Simulation summary

[SCAN] zinc blende BP, (1 1 0) slab, 6.4 Å slab (remark: doubtful: it includes the strain energy of another functional's geometry): surface energy = 2.18 J/m2
[PBEsol] Sn3Si5Ge4 (space group P31m): density of states within about 0.4 eV of the Fermi level = 0.087 states/eV per atom, energy of mixing from SnGe3 and SnSi3 in the P3m1 structure = 14.45 meV/atom
[PBEsol] Ba2NbZrO6 (space group P4/mmm), Ag substituting for Ba, 1 in 8: density of states within about 0.4 eV of the Fermi level = 0.175 states/eV per atom
[PBE+D3] MgSnBr6, sheet: ionization potential = 7.30 eV